Simulation summary

With hybrid DFT (HSE06), we obtain for the (Ge_Si + v_Si) complex in Si-I (ground-state structure at each charge state q) (remark: the spin is unsure; a charge isn't stable at this strain) a formation energy relative to the unstrained crystal at -2% biaxial strain in the (001) plane, most stable orientation, defect charge -1, Fermi energy at the valence band edge of -813 meV.

Calculations on a Zn atom (neighbours O at 1.83, 1.85 and 1.99 Å; nearest metal Ga at 2.75 Å; 2.39 Å from the defect) at an O vacancy (charge +2; the missing O was bonded to 1 Ga and 2 Zn; nearest metals Zn at 2.4 Å, Zn at 2.5 Å, Ga at 3.0 Å, Zn at 3.6 Å and Zn at 3.6 Å) in a-In–Ga–Zn–O with cation ratio In:Ga:Zn = 1:1:2 with LAK on r2SCAN geometries (remark: such values missed their lab check; a learned potential made the glass; the sign means little, as η is near 1) yield a ⁶⁷Zn NQCC (C_Q) of 48.7 MHz and an EFG asymmetry parameter η of 0.80.

With DFT (r2SCAN), we obtain for AlRu (No. 221) (under [100] uniaxial compressive stress) (remark: the structure may change to another form before the highest stress; past the first instability in r2SCAN) a compressive Cauchy stress at a compressive strain of 19.5% of 84.4 GPa, a compressive Cauchy stress at a compressive strain of 20% of 84.6 GPa, a compressive Cauchy stress at a compressive strain of 22% of 91.9 GPa, a compressive Cauchy stress at a compressive strain of 24% of 104.6 GPa, a compressive Cauchy stress at a compressive strain of 26% of 123.2 GPa and a compressive Cauchy stress at a compressive strain of 28% of 147.3 GPa.

With ωB97M-V//ωB97X-D3(BJ), we obtain for the gas-phase dissociation Ti(O)H⁻ → TiH⁻ + O (remark: not checked against measurements) a ΔE_diss(0 K) of 7.27 eV.

Calculations on diethyl sulfide adsorbed on methylated amorphous SiO2 (a model of SiOCH), with 2.8 Si-CH3 and 1.4 OH per nm² (1.45 nm² cell, gas at 10 Pa) with transition-state theory on r2SCAN+rVV10 (remark: not checked against measurements; one patch of a glass that a learned potential made; the slab may have a lower form) yield a log10 of the equilibrium site occupancy (fraction of sites) by the intact molecule at 250 °C, neglecting reactions of -6.1.

With r2SCAN+rVV10, we obtain for (3-dimethylaminopropyl)dimethylindium adsorbed on bare Cu(111) (coverage 1.14 per nm², intact) (remark: partly dissociated, with a bond stretched by over 18%; at best metastable, as a reacted form is lower in r2SCAN+rVV10) a surface deformation energy of 0.15 eV, an adsorbate preparation energy of 1.47 eV, an interaction energy of the strained adsorbate and surface in the distortion/interaction analysis of -2.95 eV and a nonlocal correlation contribution to the adsorption energy (dispersion) of -0.96 eV.

With HSE06 on r2SCAN geometries, we obtain for an H atom (neighbours In at 1.86 Å (which has 4 O), Zn at 1.90 Å (3 O), In at 2.17 Å (5 O); nearest O at 2.74 and 2.80 Å) at an O vacancy holding one H (charge +1; as H on metal; the missing O was bonded to 2 In and 1 Zn; nearest metals Zn at 1.9 Å, In at 1.9 Å, In at 2.1 Å, Zn at 3.4 Å and Zn at 3.5 Å) in amorphous In-Zn-O with In:Zn = 1:1 (remark: such values missed their lab check, which had only other elements; a learned potential made the glass) a ²H quadrupole coupling constant C_Q of 0.050 MHz and an EFG asymmetry parameter η of 0.61.

Calculations on the surface step CHOH(ads) → COH(ads) + H(ads) on CsCl-structured RuSi(110) with mixed Ru/Si termination with optB88-vdW//rev-vdW-DF2 (remark: not checked against measurements) yield an energy change of the surface reaction, each species adsorbed on its own of 0.19 eV.

With PBE0-D3(BJ)//ωB97X-D3(BJ), we obtain for the gas-phase dissociative ionization e⁻ + Si(O)MeF → SiOF⁺ + CH3 + 2 e⁻ (remark: not checked against measurements) a thermochemical threshold at 0 K of 13.92 eV.

With HSE06 (partly with r2SCAN force constants) + T-matrix and Boltzmann transport, we obtain for Al on C's site in 4H-SiC (P63mc) (4H polytype, hexagonal (h) C site, charge +1, 2 unpaired electrons, no free-carrier scattering, 1e20 defects/cm³) (remark: the same calculation in r2SCAN missed its lab check on dopants that give free carriers; the defect's scattering is probably a little low; leaves out scattering by the defect's spin or reorientation; from a small supercell, whose images affect the defect strongly) a mean phonon-defect scattering rate τ⁻¹ at a frequency of 2 THz of 0.83 ns⁻¹, a mean phonon-defect scattering rate τ⁻¹ at a frequency of 3 THz of 5.5 ns⁻¹, a mean phonon-defect scattering rate τ⁻¹ at a frequency of 4 THz of 46 ns⁻¹, a mean phonon-defect scattering rate τ⁻¹ at a frequency of 6 THz of 230 ns⁻¹, a mean phonon-defect scattering rate τ⁻¹ at a frequency of 8 THz of 220 ns⁻¹ and a mean phonon-defect scattering rate τ⁻¹ at a frequency of 12 THz of 140 ns⁻¹.

Calculations on a C atom (bonded to H and 2 C, and to 3 Rh of the surface) of intact adsorbed MgCp2 on clean Rh(111) surface (surface coverage 1.01 nm⁻²) with r2SCAN ΔSCF on r2SCAN+rVV10 geometries (remark: not checked against measurements; partly dissociated, with a bond stretched by over 18%; at best metastable, as a reacted form is lower) yield a core-level C 1s binding-energy shift (relative to C bonded to H, 2 C and Mg in gaseous MgCp2, after adding the adsorbate-free surface's work function) of -0.39 eV, an initial-state part of the C 1s shift (relative to C bonded to H, 2 C and Mg in gaseous MgCp2, after adding the adsorbate-free surface's work function) of 2.57 eV and a final-state (screening) part of the C 1s shift (relative to C bonded to H, 2 C and Mg in gaseous MgCp2, after adding the adsorbate-free surface's work function) of -2.96 eV.

With optB88-vdW//rev-vdW-DF2, we obtain for CH3I* dissociation to CH3* + I* at the (110) surface of tungsten (remark: the same calculation in rev-vdW-DF2 missed its lab check) a transition-state energy relative to the adsorbed reactant of 0.30 eV and a TS energy vs. gas-phase reactant of -0.90 eV.